DFT results

Calculations on Hg at the Mg position in MgO (charge +2, spin 1, about Oh symmetry, nucleus: Mg with 6 O at 2.05 to 2.16 Å, 3.05 Å from the atom with the most spin, mean of 12 alike) with HSE06 (remark: the isotropic part lacks core polarization) yield an isotropic ²⁵Mg hyperfine coupling a of 0.55 MHz and an axial ²⁵Mg hyperfine coupling b (A∥ = a + 2b) of -0.06 MHz.